Simulation summary

compound, symmetry, system, method, remark, result
amorphous InGaZnO_x (In/Ga/Zn molar ratio 2/1/3), -, "Zn atom (neighbours O at 1.95, 1.96, 1.99 and 2.13 Å; nearest metal Ga at 2.80 Å), pristine, quenched model 5", LAK ΔSCF on r2SCAN geometries, not checked against measurements; a learned potential made the glass, Zn 2p binding energy relative to the average for zinc in the defect-free film 0.33 eV
Fe_In near the a-HfO2/a-In2O3 interface, -, "a-In2O3 side of interface 1, d = 3.0 Å", TASK, one site in one model; shallow levels aren't counted; includes a wider rearrangement of the stack, "stable charge state q at EF = EV (amorphous In2O3) 3 e; equilibrium defect charge in the n-type limit, EF = EC of amorphous In2O3 0.00 e"
GaN, P63mc, "Co on Ga's site at the threading edge (a-type) dislocation, Burgers vector 1/3⟨11-20⟩, line along [0001], glide plane (1-100), core structure: 5/7 ring, one defect per 10.4 Å of line", HSE06 on r2SCAN geometries, the same calculation in r2SCAN missed its lab check in Si, "Eb to the dislocation (Eb > 0 attractive), EF − E_VBM = 1.6 eV 1.79 eV; Eb to the dislocation (Eb > 0 attractive), EF − E_VBM = 2.8 eV 0.55 eV"
fluorinated (-111)-oriented surface of monoclinic-phase ZrO2 with fluorine at 18.0 atoms per square nanometre, -, "recoil ejection of ZrF from the surface, outward-normal kick to the whole ZrF group incl. shared ligands, 3 Zr-O, 3 Zr-F and 1 F-Zr bonds to the surface, Zr 2.30 Å below the highest atom, 1.33 nm² cell, 0 K", DFT (r2SCAN), -, pre-recoil average Bader net charge of the fluorine atoms bonded to it -0.78 e; pre-recoil average Bader net charge of the oxygen atoms bonded to it -1.29 e; pre-recoil average Bader net charge of the zirconium atoms bonded to it 2.77 e